1. Cl interstitial in amorphous In-Ga-Zn-O (In:Ga:Zn = 3:1:1), at a site where it rests at charge -1 as a chloride ion, with Cl bonded to In at 2.60 Å, In at 2.65 Å, In at 2.85 Å, Fermi level at the conduction band minimum, against ½Cl2: HSE06 (relaxed in HSE06) (remark: a learned potential made the glass; not checked against measurements; one site in one model) formation energy (charge -1) -0.63 eV
2. amorphous multicomponent oxide with In, Ga and Zn cations in a mole ratio of 1:4:1, O atom (bonded to 2 Ga and 2 Zn; 3.01 Å from the defect) at an O vacancy (charge 0; the missing O was bonded to 3 Ga; nearest metals Ga at 1.5 Å, Ga at 1.7 Å, Ga at 2.3 Å, Ga at 3.1 Å and Zn at 3.1 Å): LAK on r2SCAN geometries (remark: such values missed their lab check; a learned potential made the glass) quadrupole coupling C_Q of ¹⁷O -3.06 MHz
3. phenol adsorbed on bare C54-TiSi2(001), coverage 0.64 per nm², intact: r2SCAN+rVV10 (remark: the thin slab distorts; the surface is metastable, as it has a lower form) deformation energy of the surface 0.36 eV, deformation energy of the adsorbate 2.91 eV, interaction energy of the deformed adsorbate and surface -4.64 eV, nonlocal dispersion term of the adsorption energy -0.56 eV
4. non-crystalline HfO$_{2}$ with 6.7 surface OH groups per square nanometer, reaction HfCl4 → HfCl3* + Cl* at a full inhibitor layer of aniline (bound by aniline + OH* → C6H6N* + H2O; 4.2 per nm²), 1.19 nm² cell: HSE06-D3(BJ)//r2SCAN+rVV10 (remark: not checked against measurements; an unconfirmed saddle; one patch of a glass that a learned potential made; other bonds change too) transition-state energy (relative to the separated reactants) 1.15 eV, activation barrier (from the adsorbed state) 1.83 eV, shift of the transition-state energy by the inhibitor (inhibited less uninhibited surface, each at its best site) 3.52 eV
5. polar orthorhombic (Pca21) HfO$_{2}$ with Be on 6.25% of the cation sites and compensating vacancies on 3.12% of the O sites, stress-free, one quasi-random Hf30Be2O62 cell, uniform polarization reversal with the polar and spacer layers swapping roles: HSE06 on r2SCAN+rVV10 geometries (remark: another path to the same state is lower) calculated band gap (at the transition state) 5.86 eV
6. an adlayer of CH on Mo(111), 1.2 nm² cell: RPBE//rev-vdW-DF2 mean formation energy per adsorbate (0.8 per nm², against CH4(g) and H2(g)) 1.02 eV, mean formation energy per adsorbate (3.3 per nm², against CH4(g) and H2(g)) 0.82 eV, mean formation energy per adsorbate (5.8 per nm², against CH4(g) and H2(g)) 0.80 eV
7. reaction cod* → cyclo[CH2CH2CHCHCH2CHCHCH]* + H* on Al/Ir-terminated IrAl(110), cod: 1,5-cyclooctadiene: harmonic transition-state theory on RPBE//rev-vdW-DF2 log10 of the forward rate constant in s⁻¹ (200 °C) 4.9, log10 of the forward rate constant in s⁻¹ (300 °C) 6.3, log10 of the forward rate constant in s⁻¹ (400 °C) 7.3, log10 of the backward rate constant in s⁻¹ (300 °C, per site at unit coverages) 6.3, log10 of the reaction probability per collision from the gas (300 °C) -12.0
8. gas-phase abstraction Ti(N(CH3)2)4 + CH3 → Ti(CH3NCH2)(N(CH3)2)3 + CH4: PW6B95-D3(BJ)//ωB97X-D3(BJ) (remark: the same calculation in ωB97M-V missed its lab check on activation energies) activation enthalpy at 298 K (from separated reactants, doublet path) 19.1 kJ/mol
9. gas-phase dissociative electron attachment e⁻ + Hf(NMe2)(OH)2 → Hf(NMe2)(OH) + OH⁻: B2GP-PLYP-D3(BJ)//ωB97X-D3(BJ) (remark: not checked against measurements) thermochemical threshold energy at 0 K 3.74 eV
10. added fluorine atom in amorphous Ta$_{4}$N$_{5}$, in one cell, at the highest saddle of the easiest endless path, with nearby atoms Ta 2.18, Ta 2.21, N 2.29, N 2.42, N 2.43 Å away, without zero-point energy: RPBE on rescaled r2SCAN geometries (remark: not checked against measurements; for H in metallic glasses such barriers are mostly above the measured ones; a learned potential made the glass) activation energy of permeation (per atom, from F2 gas) -0.57 eV
11. amorphous multicomponent oxide with In, Ga and Zn cations in a mole ratio of 1:3:2, O atom (bonded to 2 Ga and 1 Zn; to 2 Ga and 2 Zn without the defect; 2.54 Å from the defect) at interstitial H (charge -1; as H on metal; nearest metals Ga at 1.6 Å, Ga at 2.4 Å, Zn at 2.4 Å, Ga at 2.8 Å and Zn at 2.9 Å): HSE06 on r2SCAN geometries (remark: such values missed their lab check; a learned potential made the glass; usually not the lowest form at this charge; includes a lasting rearrangement of the glass) quadrupole coupling C_Q of ¹⁷O 5.54 MHz
12. amorphous multicomponent oxide with In, Ga and Zn cations in a mole ratio of 2:2:1, O atom (bonded to 4 In; 2.81 Å from the defect) at interstitial H (charge +1; as a hydroxyl; nearest metals In at 2.6 Å, Ga at 2.6 Å, In at 2.7 Å, Ga at 2.7 Å and Ga at 3.0 Å): LAK on r2SCAN geometries (remark: such values missed their lab check; a learned potential made the glass) quadrupole coupling C_Q of ¹⁷O 1.32 MHz